{"compound": "ordered HgGa₁.₅Al₀.₅In", "space_group": "No. 71", "method": "r²SCAN", "mass density [g/cm³]": 8.130, "mean distance between the mercury site and the 12 closest atoms [Å]": 3.332}
{"compound": "MgHg3SSe3", "space_group": "P3m1", "method": "GGA-PBEsol", "mass density [g/cm³]": 6.776, "mean nearest-neighbour distance [Å]": 2.590, "cell length a [Å]": 4.270, "c-axis length [Å]": 13.89, "mean distance between the mercury site and the 4 closest atoms [Å]": 2.623}
{"compound": "NCl", "space_group": "No. 225", "method": "rev-vdW-DF2", "mass density [g/cm³]": 3.293, "mean nearest-neighbour distance [Å]": 2.319, "cell length a [Å]": 4.638, "minimum N–neighbor distance d_min [Å]": 2.319}
{"compound": "AlGa₂P₃", "space_group": "No. 21", "method": "r²SCAN", "mass density [g/cm³]": 3.530, "mean nearest-neighbour distance [Å]": 2.363, "cell length a [Å]": 5.460, "lattice parameter b [Å]": 16.38, "c-axis length [Å]": 5.456, "mean distance between the phosphorus site and the 4 closest atoms [Å]": 2.364}
{"compound": "In₃BNAs₃", "space_group": "No. 160", "method": "r²SCAN", "mass density [g/cm³]": 5.362, "mean nearest-neighbour distance [Å]": 2.315, "cell length a [Å]": 4.055, "c-axis length [Å]": 38.75, "mean distance between the boron site and the 4 closest atoms [Å]": 2.278}
{"compound": "BAl3N3Sb", "space_group": "P3m1", "method": "r2SCAN+rVV10", "mass density [g/cm³]": 3.945, "mean nearest-neighbour distance [Å]": 1.869, "cell length a [Å]": 3.099, "c-axis length [Å]": 12.94, "average B-site bond length (first coordination sphere) [Å]": 1.440}
{"compound": "Zn₂HgPbTe₄", "space_group": "No. 156", "method": "HSE", "mass density [g/cm³]": 6.293, "mean nearest-neighbour distance [Å]": 2.779, "cell length a [Å]": 4.473, "c-axis length [Å]": 15.97, "mean distance between the mercury site and the 4 closest atoms [Å]": 2.801}
{"compound": "MoTl₄S₄", "space_group": "No. 215", "method": "GGA-PBEsol", "mass density [g/cm³]": 7.187, "mean nearest-neighbour distance [Å]": 2.660, "cell length a [Å]": 6.220, "mean distance between the thallium site and the 7 closest atoms [Å]": 3.203}
{"compound": "C₁₀H₈ClNO₂S", "space_group": "No. 2", "method": "HSE06+D3", "mass density [g/cm³]": 1.501, "mean nearest-neighbour distance [Å]": 1.189, "cell length a [Å]": 7.207, "lattice parameter b [Å]": 8.654, "c-axis length [Å]": 9.128, "average Cl-site bond length (first coordination sphere) [Å]": 1.725}
{"compound": "CoRuMoNb", "space_group": "No. 216", "method": "GGA-PBEsol", "mass density [g/cm³]": 10.31, "mean nearest-neighbour distance [Å]": 2.633, "cell length a [Å]": 6.080, "mean distance between the cobalt site and the 8 closest atoms [Å]": 2.633}
{"compound": "MoCo₄Ta₅", "space_group": "No. 123", "method": "r²SCAN", "mass density [g/cm³]": 14.14, "mean nearest-neighbour distance [Å]": 2.657, "cell length a [Å]": 3.176, "c-axis length [Å]": 14.39, "mean distance between the cobalt site and the 8 closest atoms [Å]": 2.652}
{"compound": "Fe₄P₅O₁₃", "space_group": "No. 2", "method": "r²SCAN", "remark": "not the ground state", "mass density [g/cm³]": 3.436, "mean nearest-neighbour distance [Å]": 1.689, "cell length a [Å]": 8.839, "lattice parameter b [Å]": 9.002, "c-axis length [Å]": 9.017, "mean distance between the phosphorus site and the 3 closest atoms [Å]": 1.639}
{"compound": "TaAsP", "space_group": "No. 13", "method": "r²SCAN", "mass density [g/cm³]": 9.331, "mean nearest-neighbour distance [Å]": 2.516, "cell length a [Å]": 7.663, "lattice parameter b [Å]": 6.726, "c-axis length [Å]": 9.115, "angle between the a and c axes of the conventional cell [°]": 119.6}
{"compound": "ordered PbSe₀.₈Te₀.₂", "space_group": "No. 164", "method": "GGA-PBEsol", "mass density [g/cm³]": 6.763, "mean nearest-neighbour distance [Å]": 3.009, "cell length a [Å]": 5.209, "c-axis length [Å]": 30.91}
{"compound": "Ni₃Co₄Cu", "space_group": "No. 12", "method": "r²SCAN", "mass density [g/cm³]": 9.178, "mean nearest-neighbour distance [Å]": 2.450, "cell length a [Å]": 16.46, "lattice parameter b [Å]": 2.462, "c-axis length [Å]": 4.260, "angle between the a and c axes of the conventional cell [°]": 94.85}
{"compound": "Cu₂AlIr₃", "space_group": "No. 99", "method": "r²SCAN", "mass density [g/cm³]": 15.26, "mean nearest-neighbour distance [Å]": 2.571, "cell length a [Å]": 2.761, "c-axis length [Å]": 10.43, "mean distance between the aluminum site and the 12 closest atoms [Å]": 2.674}